Q: What does r2SCAN+rVV10 give for L12 VIr3 (100) on a tetragonal Ba4Sb2O (001) substrate?
A: The closest atomic contact across the interface is 2.81 Å and the interface dipole potential is 2.89 eV.

Q: What does r2SCAN+rVV10 give for Im-3m W(110) on Cmc21 Si2N2O(110)?
A: The closest atomic contact across the interface is 2.22 Å and the interface dipole potential is 0.26 eV.

Task: estimate the r2SCAN+rVV10 result for tetragonal Nb3B2 (100) on a chalcopyrite ZnSnSb2 (100) substrate.
Answer: closest atomic contact across the interface 2.13 Å and interface dipole potential -1.06 eV

Q: What does r2SCAN+rVV10 give for AlB2-type YSi2 (11-20) on a rhombohedral Al2O3 (0001) substrate?
A: The closest atomic contact across the interface is 2.33 Å and the interface dipole potential is 0.14 eV.

Task: estimate the r2SCAN+rVV10 result for SiC (110) [F-43m] on a skutterudite CoSb3 (110) substrate.
Answer: closest atomic contact across the interface 1.98 Å

Q: What does r2SCAN+rVV10 give for C2/m Ni3Sn4(001) on F-43m GaAs(100)?
A: The closest atomic contact across the interface is 2.33 Å and the interface dipole potential is -0.53 eV.

Task: estimate the r2SCAN+rVV10 result for Pm-3m LiTl(110) on Pnma Sb2S3(100).
Answer: closest atomic contact across the interface 2.36 Å and interface dipole potential -0.67 eV

Q: What does r2SCAN+rVV10 give for Pnma SrCaGe(001) on F-43m GaP(100)?
A: The closest atomic contact across the interface is 2.30 Å and the interface dipole potential is -3.19 eV.

Task: estimate the r2SCAN+rVV10 result for tetragonal Cu2HgSiTe4 (110) on a cuprite Cu2O (110) substrate.
Answer: closest atomic contact across the interface 2.01 Å

Q: What does r2SCAN+rVV10 give for Pm-3m LaCd(110) on Cmc21 Sr2Nb2O7(010)?
A: The closest atomic contact across the interface is 2.31 Å and the interface dipole potential is -0.25 eV.

Q: What does r2SCAN+rVV10 give for cubic CdS (100) on an orthorhombic PdP2O6 (010) substrate?
A: The closest atomic contact across the interface is 2.31 Å.

Task: estimate the r2SCAN+rVV10 result for monoclinic Hf2Te (100) on a perovskite YCrO3 (100) substrate.
Answer: closest atomic contact across the interface 2.03 Å and interface dipole potential 0.30 eV